Q: What does BLYP give for the (110) surface of YbPdBi in F-43m (7.0 Å film)?
A: The density of states N(E) averaged over approximately EF ± 0.2 eV is 0.808 states/eV per atom.

Task: estimate the SCAN+rVV10 result for In3RhIr2Mg3 in P-62m, hexagonal.
Answer: density of states N(E) averaged over approximately EF ± 0.2 eV 0.375 states/eV per atom